Calculated properties

Crystal & Symmetry & Case & measured & Theory & Remark & Result \\
\hline
Sn$_{2}$AgPd & P$\bar{3}$m1, #164 & (10$\bar{1}$0) face, 10.8 Å thick layer & - & HSE03 & doubtful: it includes the strain energy of another functional's geometry & γ$_{surf}$ 0.79 J m-2 \\
ZrSe$_{2}$ & P6$_{3}$mc, #186 & Sb$_{\mathrm{Se}}$ (site 2 of 2), site fraction 1/16 & - & r2SCAN+D3(BJ) & - & theoretical E$_{LUMO}$ − E$_{HOMO}$ 0.000 eV \\
GaMo$_{4}$GeC$_{2}$ & P$\bar{6}$m2, #187 & (11$\bar{2}$0) face, 4.6 Å thick layer & - & HISS & - & density of states N(E) averaged over approximately E$_{F}$ ± 0.2 eV 0.318 states/eV per atom \\
MoV$_{2}$S$_{6}$ & C2/m, #12 & - & - & r2SCAN+D3(BJ) & - & E$_{f}$ -0.99 eV atom⁻¹ \\
SnPbSeTe & R$\bar{3}$m, #166 & P$_{\mathrm{Te}}$ (next to 6 Sn), site fraction 1/8 & - & HSE06 & - & theoretical E$_{LUMO}$ − E$_{HOMO}$ 0.000 eV \\
Zn$_{2}$AgBO$_{4}$ & I$\bar{4}$2m, #121 & (100) face, 9.5 Å thick layer & - & r2SCAN & - & VBM depth below vacuum 6.56 eV \\
Co$_{2}$N & Pnnm, #58 & (100) face, 8.4 Å thick layer & - & PBEsol & - & WF 4.56 eV \\
Ru$_{3}$B & Cmcm, #63 & (110) face, 10.6 Å thick layer & - & r2SCAN+D3(BJ)-ATM+SOC & - & density of states N(E) averaged over approximately E$_{F}$ ± 0.2 eV 0.890 states/eV per atom \\
AlTi$_{3}$ & I4/mmm, #139 & - & AlTi3 (P63/mmc): formation enthalpy = -100.4 kJ/mol (300 K) & r2SCAN & - & E$_{f}$ -0.28 eV atom⁻¹ \\
As$_{3}$PSe$_{6}$ & Cm, #8 & - & - & rev-vdW-DF2 & - & E$_{f}$ -0.07 eV atom⁻¹ \\
SnNi$_{2}$U & Fm$\bar{3}$m, #225 & (110) face, 6.8 Å thick layer & - & PBEsol & - & density of states N(E) averaged over approximately E$_{F}$ ± 0.2 eV 1.830 states/eV per atom; spin polarization around the Fermi energy 48.69 %; maximum atom-resolved spin moment 1.891 Bohr magnetons \\
CuSc$_{3}$O$_{6}$ & P$\bar{1}$, #2 & - & - & MACE-MPA-0+D3(BJ) (machine-learned potential) & - & E$_{f}$ -2.95 eV atom⁻¹ \\
Sb2SSeTe & C2/m, #12 & nanosheet, 2 monolayers & - & r2SCAN+D3(BJ) & - & VBM depth below vacuum 5.00 eV \\
ilmenite-type MgGeO3 & R-3 & Co substituting for Mg, 12.5% Co & - & PBEsol & - & net spin magnetization integrated over the cell 3 Bohr magnetons; maximum atom-resolved spin moment 2.498 Bohr magnetons \\
MgAg2Cu & Fm-3m & - & - & PBEsol & - & E$_{f}$ -0.08 eV atom⁻¹ \\
GaV$_{4}$MgC$_{2}$ & P$\bar{6}$m2, #187 & (11$\bar{2}$0) face, 5.8 Å thick layer & - & r2SCAN & - & WF 3.62 eV \\